Computed values

Compound & Symmetry & System & Method & Remark & Result & measured \\
\hline
PtPd2Yb & P4/mmm & +0.8% biaxial strain in the (001) plane & SevenNet-0 (machine-learned potential) & - & strain energy 0.771 meV atom⁻¹; direction-averaged in-plane stress σ_ip (positive for tension) 0.897 GPa & - \\
ZnTe & F-43m & - & PBEsol+D3 & - & calculated E_gap 1.41 eV & band gap = 2.2 eV (cubic, 298 K) \\
In2Ir & Fm-3m & - & r²SCAN & - & density of states N(E) averaged over approximately E_F ± 0.2 eV 0.471 states/eV per atom; average Fermi velocity 8.642 10⁵ m/s; VRH shear modulus G 35.45 GPa; polycrystalline Young's modulus (Hill) 96.90 GPa; C11 166.4 GPa; C12 98.36 GPa & - \\
CdCu2GeSe2Te2 & C2 & -0.8% biaxial strain in the (010) plane & Hartree-Fock & - & calculated direct band gap 6.880 eV & - \\
SnY3Mg2 & P-3m1 & - & r²SCAN & - & bulk modulus 53 GPa & - \\
Mn2HgMgTe4 & R3m & - & MACE-MPA-0 (machine-learned potential) & not the ground state & C44 10.71 GPa; isotropic Poisson ratio (VRH) 0.348; v_L (polycrystal) 3.360 km/s; v_t (polycrystal) 1.621 km/s; Debye temperature (elastic) 166.8 K & - \\
InTlK2Sb2 & Cm & - & LAK & - & average volume per atom 39.9 Å3/atom & - \\
CaSe2 & C2/c & - & MACE-MPA-0 (machine-learned potential) & doubtful & E_f -1.28 eV/atom & - \\
CaSrNI & P6_3mc & - & r²SCAN & - & average volume per atom 24.9 Å3/atom & - \\
AlPd3 & Cmmm & - & LDA & - & density of states N(E) averaged over approximately E_F ± 0.2 eV 0.515 states/eV per atom & - \\
Cu3K2RbSb2 & R-3m & - & r²SCAN & - & average volume per atom 28.9 Å3/atom & - \\
HfPdAu6 & C2 & - & HSE & - & density of states N(E) averaged over approximately E_F ± 0.4 eV 0.310 states/eV per atom & - \\
ZnSiO3 & Ibam & +2% uniaxial strain along [001], other dimensions held & DD-r2SCANH & - & calculated E_gap 7.61 eV & - \\
Hg5S3SeTe & R3m & - & r²SCAN & - & theoretical density 9.403 g/cm³; mean distance to the closest neighbouring atom 2.801 Å; unit-cell parameter a 4.003 Å; cell length c 49.83 Å; average distance from the Hg site to its 6 nearest neighbors 2.850 Å & - \\
Al6Ti5 & Cmmm & - & MACE-MPA-0 (machine-learned potential) & without LO-TO splitting & highest Γ-point phonon frequency 426 cm-1 & - \\
Ga4AlInN6 & R3 & - & HLE17 & - & directionally averaged hole effective mass (harmonic mean) 0.549 mₑ & - \\